Computed values

r2SCAN gives Ba4ZrN4 (P-1) a mean on site force constant (Ba) of 84 N/m, a mean on site force constant (Zr) of 377 N/m and a mean on site force constant (N) of 112 N/m.

r2SCAN gives BaPt2Ga4 (Immm) a resistivity at 300 K of 17.0 μΩ cm.